When an O atom (of a hydroxyl; neighbours Ga at 1.98 Å (which has 5 O), In at 2.21 Å (5 O), In at 2.54 Å (6 O); H at 0.975 Å; 0.98 Å from the defect) at interstitial H (charge +1; as a hydroxyl; nearest metals Ga at 2.5 Å, In at 2.7 Å, In at 2.8 Å, Ga at 3.1 Å and In at 3.1 Å) in a-InGaZnO4 (1 eV broadening, energy scale calibrated to ZnO's measured peak) is calculated with r2SCAN with half a core hole (remark: not checked against measurements; a learned potential made the glass), the oxygen K-edge photoabsorption cross section at peak 1 of 2 is 1.44 Mb and the cross section at the 2nd of 2 maxima in the O K-edge NEXAFS is 0.55 Mb.